DFT results

Calculations on a surface Rh atom (bonded to 9 Rh, and to C and Ru of the adsorbate; 0.3 Å above the adsorbate-free surface's top heavy atom) beside intact adsorbed RuCp2 on clean Rh(111) surface (coverage = 1.01/nm2) with r²SCAN ΔSCF on r²SCAN+rVV10 geometries (remark: its lab check passed, but had no case like this; partly dissociated, with a bond stretched by over 18%; at best metastable, as a reacted form is lower) yield a binding energy of the Rh 3d5/2 photoemission line (zero at the Fermi level, calibrated using one measured line) of 306.98 eV, a XPS chemical shift of Rh 3d5/2 from the substrate component of -0.24 eV, a ΔBE_initial(Rh 3d5/2) vs. substrate peak of -0.44 eV and a final-state term of ΔEB(Rh 3d5/2) relative to the substrate peak of 0.20 eV.